ThBaSb₂ (space group R3̄m, No. 166), (112̄0) face, film thickness 9.2 Å; GGA-PBEsol; computed smallest direct gap 0.481 eV